First-principles data

compound  symmetry  system  theory  remark  result
tetragonal SrScPd₂Al (100)  I-4m2, No. 119  4.3 Å thick layer  vdW-DF  -  average DOS within approximately ±0.2 eV of the Fermi level 0.817 states/eV per atom
Ba₂Sr₂Zn  -  (001)-oriented film, roughly 13 angstroms thick, using the ordered phase's crystallographic axes, outermost strontium atoms replaced by lanthanum  PBEsol  -  average DOS within approximately ±0.2 eV of the Fermi level 2.035 states/eV per atom
IrRh₂  -  (001)-oriented film, around 11 Å in thickness  LDA  -  average DOS within approximately ±0.2 eV of the Fermi level 1.289 states/eV per atom
monoclinic Zr₄N₅ (001)  C2/m, No. 12  6.8 Å thick layer  r2SCAN  -  average DOS within approximately ±0.2 eV of the Fermi level 0.244 states/eV per atom
tetragonal Y₂Rh₂Au (100)  P4/mbm, No. 127  10.7 Å thick layer  WC  -  average DOS within approximately ±0.2 eV of the Fermi level 0.577 states/eV per atom
hexagonal VRu₃ (10-10)  P6₃/mmc, No. 194  4.7 Å thick layer  HSE06  -  average DOS within approximately ±0.2 eV of the Fermi level 0.916 states/eV per atom
orthorhombic Au₅Ag₆Cu (001)  Immm, No. 71  12.0 Å thick layer  vdW-DF2  -  average DOS within approximately ±0.2 eV of the Fermi level 0.265 states/eV per atom
MnSnSe4  C2/m  -  v2-sregTM  -  average DOS within approximately ±0.2 eV of the Fermi level 0.142 states/eV per atom; spin polarisation near the Fermi level 1.58 %; maximum spin magnetic moment on a single atom 3.080 μB
ZrPdIn₂  -  (001)-oriented film, roughly 10 angstroms thick, using the ordered phase's crystallographic axes, outermost indium atoms replaced by gallium  HSE06  -  average DOS within approximately ±0.2 eV of the Fermi level 0.444 states/eV per atom
monoclinic Y₆As₅Bi (010)  C2/m, No. 12  18.6 Å thick layer  BEEF-vdW  -  average DOS within approximately ±0.2 eV of the Fermi level 0.175 states/eV per atom
fluorite-type PtSn2  Fm-3m  -  r2SCAN  -  average DOS within approximately ±0.2 eV of the Fermi level 0.317 states/eV per atom; Fermi velocity averaged over the Fermi surface 9.340 10⁵ m/s
monoclinic AgAuTe  C2/m, No. 12  -  PBEsol  -  average DOS within approximately ±0.2 eV of the Fermi level 0.190 states/eV per atom; polycrystalline shear modulus in the Voigt-Reuss-Hill approximation 13.73 GPa; VRH-averaged elastic modulus E 36.74 GPa; Hill-averaged Poisson ratio 0.338; longitudinal sound velocity v_l (polycrystalline) 2.324 km s⁻¹; polycrystalline transverse sound velocity 1.151 km s⁻¹
W4Cr5  I4/mmm  (110) surface, 12.6 Å film  r2SCAN+rVV10  -  average DOS within approximately ±0.2 eV of the Fermi level 0.708 states/eV per atom
Sr₄Mg₃  -  (110)-oriented film, approximately 9 Å thick, with Zn on the outermost Mg sites  r2SCAN  doubtful  average DOS within approximately ±0.2 eV of the Fermi level 0.789 states/eV per atom
tetragonal Ag₄Cu (110)  P4/mmm, No. 123  8.1 Å thick layer  HSE06  doubtful  average DOS within approximately ±0.2 eV of the Fermi level 0.228 states/eV per atom
monoclinic Si₃CSn₂  Cm, No. 8  -  HSE06  -  average DOS within approximately ±0.2 eV of the Fermi level 0.018 states/eV per atom
orthorhombic Ba₂Sr₃Pd (010)  Immm, No. 71  11.9 Å thick layer  r2SCAN+rVV10  -  average DOS within approximately ±0.2 eV of the Fermi level 0.950 states/eV per atom
TiPdIn  -  (10-10)-oriented film, approximately 8 Å thick, with Zn on the outermost In sites  HSE06  -  average DOS within approximately ±0.2 eV of the Fermi level 0.713 states/eV per atom
monoclinic PtV₂Se₆  C2/m, No. 12  two-dimensional crystal, number of layers: 1  HSE06+D3(BJ)  -  average DOS within approximately ±0.2 eV of the Fermi level 0.120 states/eV per atom; spin polarisation near the Fermi level 13.94 %; maximum spin magnetic moment on a single atom 1.490 μB
PtTa2S6  C2/m  sheet, 1 layer  r2SCAN  -  average DOS within approximately ±0.2 eV of the Fermi level 0.112 states/eV per atom
hexagonal MnCuGa (11-20)  P-6m2, No. 187  8.1 Å thick layer  HSEsol  -  average DOS within approximately ±0.2 eV of the Fermi level 0.312 states/eV per atom; spin polarisation near the Fermi level -29.66 %; maximum spin magnetic moment on a single atom 4.179 μB
tetragonal InSn₃Se₄  P4/mmm, No. 123  -  r2SCAN  -  average DOS within approximately ±0.2 eV of the Fermi level 0.187 states/eV per atom
tetragonal LaRu₂GeP (100)  I4mm, No. 107  8.3 Å thick layer  r2SCAN+SOC  -  average DOS within approximately ±0.2 eV of the Fermi level 0.515 states/eV per atom
La2Pd6Sn  P-3m1  (10-11) surface, 7.7 Å film  r2SCAN+SOC  -  average DOS within approximately ±0.2 eV of the Fermi level 0.434 states/eV per atom
tetragonal CaPdAuAg (100)  I-4m2, No. 119  6.3 Å thick layer  PBEsol  doubtful  average DOS within approximately ±0.2 eV of the Fermi level 0.400 states/eV per atom
CrCo  Pmma  (001) surface, 8.6 Å film  PBEsol  -  average DOS within approximately ±0.2 eV of the Fermi level 1.161 states/eV per atom
HfZr4C4N  I4/mmm  -  PBEsol  -  average DOS within approximately ±0.2 eV of the Fermi level 0.169 states/eV per atom; polycrystalline shear modulus in the Voigt-Reuss-Hill approximation 184.8 GPa; VRH-averaged elastic modulus E 443.2 GPa; C11 481.5 GPa; C12 149.4 GPa; C13 107.0 GPa
rhombohedral RuCoNi₂ (10-10)  R-3m, No. 166  4.4 Å thick layer  r2SCAN  -  average DOS within approximately ±0.2 eV of the Fermi level 1.301 states/eV per atom; spin polarisation near the Fermi level -39.11 %; maximum spin magnetic moment on a single atom 2.053 μB
Ba₃Ga₂  -  (110)-oriented film, approximately 12 Å thick, with Ca on the outermost Ba sites  HSE06  -  average DOS within approximately ±0.2 eV of the Fermi level 0.606 states/eV per atom
tetragonal W₈Ru (110)  I4/mmm, No. 139  13.3 Å thick layer  r2SCAN+SOC  -  average DOS within approximately ±0.2 eV of the Fermi level 0.821 states/eV per atom
tetragonal AuHf (001)  P4/nmm, No. 129  18.8 Å thick layer  LDA  -  average DOS within approximately ±0.2 eV of the Fermi level 0.600 states/eV per atom
Rh₂In₃  -  (0001)-oriented film, approximately 11 Å thick, with Ga on the outermost In sites  PBEsol  -  average DOS within approximately ±0.2 eV of the Fermi level 0.512 states/eV per atom